DFT results

Q: What does r2SCAN+rVV10//rev-vdW-DF2 give for HCOO* on CO-precovered Ir(211), 9.1 CO nm⁻² (lateral cell area: 1.09 nm²) (remark: the same calculation in rev-vdW-DF2 missed its lab check on clean surfaces)?
A: The formation energy relative to H$_{2}$O(g), CH$_{4}$(g) and H$_{2}$(g) is 1.27 eV and the coverage-induced change in adsorption energy from the clean surface (positive if weaker) is 0.81 eV.

Q: What does rev-vdW-DF2 give for the C(C)CHCHCHCH ring adsorbed on the silicon-terminated (210) face of HfSi (axes ordered b < c < a) (remark: this method missed its lab check)?
A: The reaction energy of formation from gaseous CH$_{4}$ and gaseous H$_{2}$ is 6.48 eV.

Q: What does r2SCAN meta-GGA give for N_O near the a-Al$_{2}$O$_{3}$/a-InGa$_{3}$Zn$_{2}$O$_{8}$ interface (0.2 Å into the amorphous InGa3Zn2O8 from interface 1, at a site bonded to 1 Al + 1 Ga + 1 Zn, Fermi level at the VBM of amorphous InGa3Zn2O8, against N2 molecules and O2 molecules) (remark: one site in one model; not checked against measurements)?
A: The formation energy (q = 0) is 4.60 eV and the formation energy (q = -1) is 6.19 eV.

Task: estimate the r2SCAN meta-GGA result for W_Ga near the a-Al$_{2}$O$_{3}$/a-InGaZnO$_{4}$ interface (0.6 Å into the amorphous InGaZnO4 from interface 2, at a site bonded to 5 O, Fermi level at the VBM of amorphous InGaZnO4, against bcc W and α-Ga) (remark: one site in one model; an unsure charge correction; not checked against measurements).
Answer: formation energy (q = +2) -3.36 eV

Q: What does rev-vdW-DF2 give for CH$_{2}$OH* on CH$_{2}$CHCH$_{2}$-precovered Ru(0001), 2.9 CH$_{2}$CHCH$_{2}$ nm⁻² (lateral cell area: 1.02 nm²) (remark: this method missed its lab check on clean surfaces)?
A: The formation energy relative to CH$_{4}$(g), H$_{2}$O(g) and H$_{2}$(g) is 0.94 eV and the coverage-induced change in adsorption energy from the clean surface (positive if weaker) is 0.16 eV.

Q: What does rev-vdW-DF2 give for Al(acac) adsorbed on Al/Cu-terminated η2-CuAl(001) (axes b < c < a) (acac: acetylacetonate) (remark: this method missed its lab check)?
A: The E$_{form}$ using solid Al and CH$_{4}$, H$_{2}$O and H$_{2}$ gases as references is 2.57 eV.

Q: What does HSE06 hybrid DFT give for an interstitial O atom close to the interface between SiO$_{2}$ and 4H-SiC(11-20) (interface 1, 0.6 Å into a-SiO$_{2}$, charge +2: bonded to 2 Si, charge -2: bonded to 2 Si, E$_{F}$ at VBM of 4H-SiC, against gas-phase O$_{2}$ molecules) (remark: one site in one model; its rebonding leaves an atom further out short of a bond; not converged with the cell's size; its depth differs with its charge; not checked against measurements)?
A: The formation energy (q = -2) is 3.42 eV.

Task: estimate the optB88-vdW//rev-vdW-DF2 result for atomic Al adsorbed on Al/Co-terminated CoAl(110) precovered with 5.5 P per nm² (lateral cell area: 0.91 nm²) (remark: the same calculation in rev-vdW-DF2 missed its lab check on clean surfaces).
Answer: formation energy relative to Al(s) -0.57 eV and coverage-induced change in adsorption energy from the clean surface (positive if weaker) 0.03 eV

Task: estimate the HISS result for vacant O site near the boundary between SiO$_{2}$ and GaN(1-100) (0.7 Å into the amorphous SiO2 from interface 1, at a site bonded to 1 Ga + 1 Si, Fermi level at the VBM of GaN, against O2 molecules) (remark: one site in one model; not checked against measurements).
Answer: formation energy (q = +2) 2.19 eV, formation energy (q = +1) 2.70 eV and formation energy (q = 0) 4.31 eV

Task: estimate the rev-vdW-DF2 result for Al(iPrNC(CH3)NiPr)(C$_{2}$H$_{5}$) on Al-terminated NiAl(100) (iPr-amd: N,N'-diisopropylacetamidinate) (remark: this method missed its lab check).
Answer: E$_{form}$ using solid Al and CH$_{4}$, NH$_{3}$ and H$_{2}$ gases as references 4.60 eV

Task: estimate the HSE06 hybrid DFT result for As_Ga defect close to the pseudomorphic In$_{0.5}$Ga$_{0.5}$As-on-InP(001) interface (8.1 Å into the In0.5Ga0.5As from interface 1, at a site bonded to 4 As, Fermi level at the VBM of In0.5Ga0.5As, against grey As and α-Ga) (remark: one site in one model; a hybrid's energy for a metal is a doubtful reference; not checked against measurements).
Answer: formation energy (q = +2) 1.63 eV, formation energy (q = +1) 1.80 eV and formation energy (q = 0) 2.26 eV

Q: What does r2SCAN+rVV10//rev-vdW-DF2 give for CH2CHCHC adsorbed on Co(0001) (remark: the same calculation in rev-vdW-DF2 missed its lab check)?
A: The reaction energy of formation from gaseous CH$_{4}$ and gaseous H$_{2}$ is 4.61 eV.

Task: estimate the optB88-vdW//rev-vdW-DF2 result for CH$_{3}$CCCHCCHCH adsorbed on the Co/Si-terminated CoSi$_{2}$(110) surface (remark: the same calculation in rev-vdW-DF2 missed its lab check).
Answer: reaction energy of formation from gaseous CH$_{4}$ and gaseous H$_{2}$ 7.00 eV

Task: estimate the rev-vdW-DF2 result for CH3O adsorbed on Mo(321) precovered with 3.6 N(CH3)2 per nm² (1.11 nm² cell) (remark: this method missed its lab check on clean surfaces).
Answer: formation energy relative to CH$_{4}$(g), H$_{2}$O(g) and H$_{2}$(g) -0.18 eV and coverage-induced change in adsorption energy from the clean surface (positive if weaker) 0.64 eV

Task: estimate the optB88-vdW//rev-vdW-DF2 result for Ni(CO) adsorbed on silicon-terminated NiSi$_{2}$(111) after deposition of 10.4 at./nm² of silicon (lateral cell area: 1.15 nm²) (remark: the same calculation in rev-vdW-DF2 missed its lab check on clean surfaces).
Answer: E$_{form}$ using solid Ni and CH$_{4}$, H$_{2}$O and H$_{2}$ gases as references 1.10 eV and coverage-induced change in adsorption energy from the clean surface (positive if weaker) 0.20 eV

Q: What does HSE06 hybrid DFT give for interstitial H near the interfaces of the HfO$_{2}$/SiO$_{2}$ stack on Si(110) (1.8 Å into the amorphous SiO2 from interface 1, the upper (110) face of Si against SiO2, bonded to 1 O at charge +1, bonded to 1 Hf + 1 Si at charge -1, Fermi level at the VBM of Si, against H2 molecules) (remark: one site in one model; not checked against measurements)?
A: The formation energy (q = +1) is 0.18 eV.

Q: What does rev-vdW-DF2 give for atomic O adsorbed on Rh(211) precovered with 1.7 acac per nm² (1.78 nm² cell, acac: acetylacetonate) (remark: this method missed its lab check on clean surfaces)?
A: The reaction energy of formation from gaseous H$_{2}$O and gaseous H$_{2}$ is 0.08 eV.

Task: estimate the r2SCAN+rVV10//rev-vdW-DF2 result for SiH3SiHSiH3 adsorbed on Si-terminated PtSi(011) (axes b < a < c) precovered with 3.8 CH2CHCH2 per nm² (lateral cell area: 1.58 nm²) (remark: the same calculation in rev-vdW-DF2 missed its lab check on clean surfaces).
Answer: reaction energy of formation from gaseous SiH$_{4}$ and gaseous H$_{2}$ -0.58 eV and coverage-induced change in adsorption energy from the clean surface (positive if weaker) 0.71 eV

Task: estimate the rev-vdW-DF2 result for SiH$_{2}$CH$_{3}$* on Si-terminated tetragonal MoSi$_{2}$(112) with Cl* preadsorbed at 8.1 nm⁻² (lateral cell area: 1.24 nm²) (remark: this method missed its lab check on clean surfaces; the surface itself rearranges; the layer rearranges into a higher form than its reference, and a lower one may exist; an adsorbed state may be short-lived; the layer has a lower arrangement that the search missed; may include a further rebuilding of the surface).
Answer: formation energy relative to CH$_{4}$(g), SiH$_{4}$(g) and H$_{2}$(g) 0.51 eV and coverage-induced change in adsorption energy from the clean surface (positive if weaker) 1.13 eV

Q: What does HISS give for a Si vacancy near the SiO$_{2}$/relaxed Si$_{0.25}$Ge$_{0.75}$(001) interface (1.0 Å into the Si0.25Ge0.75 from interface 1, at a site bonded to 1 Ge + 1 O + 2 Si, Fermi level at the VBM of Si0.25Ge0.75, against Si) (remark: one site in one model; includes a wider rearrangement of the stack; not checked against measurements)?
A: The formation energy (q = +2) is 3.74 eV and the formation energy (q = -1) is 3.17 eV.

Task: estimate the HISS result for an N vacancy near the interface of Al2SiO5 on GaN(0001) (0.8 Å into the GaN from interface 2, the N face, (000-1), of GaN against Al2SiO5, at a site bonded to 3 Ga + 1 Si, Fermi level at the VBM of GaN, against N2 molecules) (remark: one site in one model; not converged with the cell's size; not checked against measurements).
Answer: formation energy (q = -3) 17.07 eV

Task: estimate the rev-vdW-DF2 result for HfH(NH)F adsorbed on Hf/N-terminated HfN(100) (remark: this method missed its lab check).
Answer: E$_{form}$ using solid Hf and HF, NH$_{3}$ and H$_{2}$ gases as references -4.02 eV

Q: What does r2SCAN meta-GGA give for C on Si's site near the interface of pseudomorphic Si0.75Ge0.25 on Si(001) (2.0 Å into the Si from interface 1, at a site bonded to 4 Si, Fermi level at the VBM of Si0.75Ge0.25, against graphite and Si) (remark: one site in one model; not checked against measurements)?
A: The formation energy (q = 0) is 1.46 eV.

Q: What does HSE06+D3(BJ) give for interstitially incorporated O close to where an amorphous SiO$_{2}$ film meets a single layer of MoS$_{2}$ (0.1 Å into the monolayer MoS2 from interface 1, bonded to 1 S at charge 0, bonded to 1 S at charge -2, Fermi level at the VBM of monolayer MoS2, against O2 molecules) (remark: one site in one model; a charge may be bound only by the small cell; not checked against measurements)?
A: The formation energy (q = -1) is 1.47 eV.